First-principles data

methylated amorphous SiO2 (a model of SiOCH), with 2.8 Si-CH3 and 1.4 OH per nm², carrying the product of O-H* + Mo(NMe2)4 → O-Mo(NMe2)3* + HNMe2, reaction Mo(NMe2)3* + H2 → MoH(NMe2)2* + HNMe2, 1.45 nm² cell; HSE06-D3(BJ)//r2SCAN+rVV10 (remark: not checked against measurements; a bond of the adsorbed molecule is much longer than in the gas; one patch of a glass that a learned potential made; the reference surface isn't in its lowest form; the reference surface relaxed to a lower form; the slab may have a lower form); barrier height measured from the adsorbed state 1.03 eV
bare Pt(111), (1,3-cyclohexadiene)(p-cymene)ruthenium adsorbed, 1.07 nm² cell; r2SCAN+rVV10 (remark: crowded by its periodic images; its electronic state is in doubt; the adsorbed molecule has a nearly broken bond); difference in cell dipole moment, after minus before adsorption (positive if its positive end points outward) 1.22 e Å; work function change upon adsorption -2.08 eV; zero-point vibrational energy correction to E$_{ads}$ -0.11 eV; ΔS$_{ads}$ (harmonic, 250 °C, 1 bar) -240 J/(mol K)